{"formula": "LaYMg6", "sg": "R-3m", "xc": "r²SCAN", "unscreened intraband plasma energy [eV]": 4.00, "lowest plasmon energy ħω_pl [eV]": 11.13, "solar absorptance at zero transmittance [%]": 40, "visible transmittance T_vis at a film thickness of 10 nm [%]": 18, "width of the hyperbolic frequency range [eV]": 0.00, "average imaginary part of the interband relative permittivity (800–2500 nm)": 25}
{"formula": "CaPd3V4O12", "sg": "R-3", "xc": "r2SCAN+U", "per-atom electron population of the occupied Pd(4d) states": 8.5, "centre of gravity of the occupied Pd 4d states with respect to the Fermi energy [eV]": -2.08, "per-atom electron population of the occupied V(3d) states": 2.9, "centre of gravity of the occupied V 3d states with respect to the Fermi energy [eV]": -3.79, "per-atom electron population of the occupied O(2p) states": 4.9, "centre of gravity of the occupied O 2p states with respect to the Fermi energy [eV]": -4.40}
{"formula": "CsNpF4", "sg": "Pnma", "xc": "r2SCAN+U", "V/N [A^3/atom]": 17.8}
{"formula": "Pd2AgZn2", "sg": "P4/mbm", "xc": "r²SCAN", "Pd–Zn nearest-neighbor distance [Å]": 2.53, "Ag–Zn nearest-neighbor distance [Å]": 2.81}